Within PBEsol, BaSrSn (Pnma) is found to have a magnetization M of 0.0 μB/atom. Within r2SCAN, Nd15Bi2O4(AsO4)15 (P1) (remark: 4f moments left out) is found to have a magnetization M of 0.0 μB/atom. TiAl2Ge (P42/mmc) was studied in r2SCAN, where its magnetization M equals 0.0 μB/atom. Within r2SCAN, PaPdGa4Sn (P4/mmm) is found to have a magnetization M of 0.0 μB/atom. Within r2SCAN, SrY6TcSi8O28 (P1) (remark: the magnetic order is undecided) is found to have a magnetization M of 0.1 μB/atom. Mg17Zn12 (I-43m) was studied in r2SCAN, where its magnetization M equals 0.0 μB/atom. BaTi2As2O (P4/mmm) was studied in r2SCAN, where its magnetization M equals 0.0 μB/atom. Within vdW-DF3-opt2, beta-InSe is found to have a magnetization M of 0.0 μB/atom. Within r2SCAN, Cs2Zr6TiTa2C6Bi4 (R-3) (remark: the magnetic order is undecided) is found to have a magnetization M of 0.0 μB/atom. K12SiTe3F10 (Pmmm) was studied in HSE06, where its magnetization M equals 0.0 μB/atom. Within r2SCAN, Co36IrB35 (P1) (remark: the magnetic order is undecided) is found to have a magnetization M of 0.0 μB/atom. Within r2SCAN, CaFe2O4-type SrIn2O4 is found to have a magnetization M of 0.0 μB/atom. Within vdW-DF-cx, BaPb3O4 (P-62c) is found to have a magnetization M of 0.0 μB/atom. Li2Cr2O7 (P21/c) was studied in r2SCAN+rVV10, where its magnetization M equals 0.0 μB/atom. Within r2SCAN, NaZrSb (P4/nmm) (remark: the magnetic order is undecided) is found to have a magnetization M of 0.1 μB/atom. NaLiZnGeO4 (I-4) was studied in r2SCAN+rVV10, where its magnetization M equals 0.0 μB/atom. Ba2Pt (Pnma) was studied in r2SCAN+rVV10, where its magnetization M equals 0.0 μB/atom. La6RuGa2 (P-62m) was studied in r2SCAN, where its magnetization M equals 0.0 μB/atom. RbBa2Ni5Ge5 (P4/nmm) was studied in r2SCAN+rVV10, where its magnetization M equals 0.0 μB/atom. Lu3TaO7 (P21/c) was studied in r2SCAN, where its magnetization M equals 0.0 μB/atom. Within HSE06, LuZnAsO (P4/nmm) is found to have a magnetization M of 0.0 μB/atom. Within r2SCAN, CaSnSiO5 (C2/c) is found to have a magnetization M of 0.0 μB/atom. Within r2SCAN, ZrNiIr (P63/mmc) is found to have a magnetization M of 0.0 μB/atom. InGaO3 II was studied in PBEsol, where its magnetization M equals 0.0 μB/atom. Within r2SCAN, LaNi4Ir (Cmmm) is found to have a magnetization M of 0.3 μB/atom. HgSi7(P2O7)8 (P-3) was studied in r2SCAN (remark: the magnetic order is undecided), where its magnetization M equals 0.0 μB/atom. Within r2SCAN, Mn2Si (I4/mmm) is found to have a magnetization M of 0.0 μB/atom. Pd4Sb (C2/m) was studied in r2SCAN, where its magnetization M equals 0.0 μB/atom. garnet Li3La3Te2O12 was studied in HSE06, where its magnetization M equals 0.0 μB/atom. Within r2SCAN, KLaFe2Co2As4 (P-4m2) is found to have a magnetization M of 0.0 μB/atom. Within r2SCAN+rVV10, NiAs-type RhTe is found to have a magnetization M of 0.0 μB/atom. LaCuTeSe (P3m1) was studied in r2SCAN+rVV10, where its magnetization M equals 0.0 μB/atom.